Simulation summary

r²SCAN predicts that KBOC in R3m, #160 (remark: signs depend on the cell's orientation) has a lattice contribution to the linear electro-optic coefficient r22 of -0.27 pm/V, a lattice contribution to the linear electro-optic coefficient r13 of 0.32 pm/V, a lattice contribution to the linear electro-optic coefficient r51 of 0.17 pm/V and a lattice contribution to the linear electro-optic coefficient r33 of 0.38 pm/V.